Calculated properties

Calculations on a defect pair of Cl on the O site and Ca on the Zr site in monoclinic O₂Zr (charge -2, spin 1/2, on the O site with 3 Zr at a mean 2.09 Å, about C1 symmetry, nucleus: Zr with 6 O at 2.05 to 2.29 Å and 1 Cl at 2.47 Å, with the most spin) with DD-PBE0 on HSE06 geometries yield a N↑ − N↓ in the atom's Voronoi cell of 0.383 electrons.

Calculations on an O atom (bonded to 2 Ga and 1 Zn; 2.92 Å from the defect) at an O vacancy holding one H (charge -1; as H on metal; the missing O was bonded to 3 Ga; nearest metals Ga at 1.9 Å, Ga at 2.0 Å, Ga at 2.5 Å, Ga at 2.9 Å and Zn at 3.0 Å) in a-Ga-Zn-O (cation ratio Ga:Zn = 5:1) with LAK on r2SCAN geometries (remark: such values missed their lab check; a learned potential made the glass; metals trap two of the electrons; includes a lasting rearrangement of the glass) yield an oxygen-17 quadrupolar coupling C_Q of 2.78 MHz.